HSE06 on r2SCAN geometries predicts that a Zn atom (bonded to 4 O at 1.92 to 2.22 Å) in In-Ga-Zn oxide (amorphous, 1:3:2 metal atomic ratio) (no defects, quench #7) (remark: such values missed their lab check; a learned potential made the glass) has a ⁶⁷Zn quadrupole coupling constant (C_Q) of 36.2 MHz.
LAK on r2SCAN geometries gives a Zn atom (bonded to 5 O; to 4 O without the defect; 2.65 Å from the defect) at interstitial H (charge -1; as a hydroxyl; nearest metals In at 2.5 Å, Zn at 2.7 Å, Zn at 2.7 Å, Zn at 2.7 Å and Zn at 2.7 Å) in In-Ga-Zn oxide (amorphous, 1:1:4 metal atomic ratio) (remark: such values missed their lab check; a learned potential made the glass; metals trap two of the electrons, and in HSE06 such forms are almost never as stable as charge +1; includes a lasting rearrangement of the glass; the sign means little, as η is near 1) a ⁶⁷Zn quadrupole coupling constant (C_Q) of 17.7 MHz.
HSE06 on r2SCAN geometries gives a Zn atom (neighbours O at 1.96 and 1.96 Å; H at 1.62 and 1.72 Å; nearest metal Zn at 2.75 Å; 1.62 Å from the defect) at an O vacancy holding two H (charge 0; as two H on metals; the missing O was bonded to 4 Zn; nearest metals Zn at 1.7 Å, Zn at 1.8 Å, Zn at 2.8 Å, Zn at 2.9 Å and Zn at 3.7 Å) in amorphous Ga-Zn-O with Ga:Zn = 1:5 (remark: such values missed their lab check; a learned potential made the glass) a ⁶⁷Zn quadrupole coupling constant (C_Q) of -16.9 MHz and an asymmetry parameter η of the electric field gradient tensor of 0.42.
r2SCAN gives a Zn atom (bonded to 4 O; 2.92 Å from the defect) at interstitial H (charge -1; as H on metal; nearest metals In at 1.8 Å, In at 1.9 Å, Zn at 2.2 Å, Zn at 2.9 Å and Zn at 3.2 Å) in In-Ga-Zn oxide (amorphous, 1:1:2 metal atomic ratio) (remark: such values missed their lab check; a learned potential made the glass; usually not the lowest form at this charge; includes a lasting rearrangement of the glass) a ⁶⁷Zn quadrupole coupling constant (C_Q) of 22.5 MHz and an asymmetry parameter η of the electric field gradient tensor of 0.17.
LAK on r2SCAN geometries predicts that a Zn atom (bonded to 5 O at 1.95 to 2.22 Å) in amorphous In-Ga-Zn oxide (In:Ga:Zn = 3:1:2) (defect-free, quenched sample 6) (remark: such values missed their lab check; a learned potential made the glass) has a ⁶⁷Zn quadrupole coupling constant (C_Q) of -16.6 MHz.
r2SCAN predicts that a Zn atom (bonded to 4 O at 1.89 to 2.04 Å) in a-InGaZnO$_4$ (cooling rate 3 K/ps) (no defects, quench #5) (remark: such values missed their lab check; a learned potential made the glass) has a ⁶⁷Zn quadrupole coupling constant (C_Q) of 17.6 MHz and an asymmetry parameter η of the electric field gradient tensor of 0.86.
r2SCAN predicts that a Zn atom (bonded to 4 O; 3.96 Å from the defect) at interstitial H (charge -1; as a hydroxyl; nearest metals Zn at 2.3 Å, Ga at 2.3 Å, Ga at 2.5 Å, Ga at 3.2 Å and Zn at 3.3 Å) in amorphous Ga-Zn-O with Ga:Zn = 1:1 (remark: such values missed their lab check; a learned potential made the glass; it may ionize in a larger cell; metals trap two of the electrons, and in HSE06 such forms are almost never as stable as charge +1; includes a lasting rearrangement of the glass) has a ⁶⁷Zn quadrupole coupling constant (C_Q) of 33.9 MHz and an asymmetry parameter η of the electric field gradient tensor of 0.51.
HSE06 on r2SCAN geometries predicts that a Zn atom (bonded to 4 O at 1.89 to 1.99 Å) (the lower in coupling of 2 such) in In-Ga-Zn oxide (amorphous, 5:1:6 metal atomic ratio) (no defects, quench #3) (remark: such values missed their lab check; a learned potential made the glass) has a ⁶⁷Zn quadrupole coupling constant (C_Q) of -19.2 MHz.